First-principles data

Within r2SCAN on r2SCAN+rVV10 geometries, an unsupported (011) nanosheet comprising 8 cationic layers of orthorhombic Pca21-HfO2 (polarization along c, H2O adsorbed on both sides, 2 per side per 37 Å² surface cell) (remark: the same calculation in r2SCAN+rVV10 missed its lab check; includes the effect of the field from its faces' net charge; rough, as the bare film leaves this phase) is found to have an energy change from the bare film (per H2O taken up, negative if favorable) of -1.269 eV.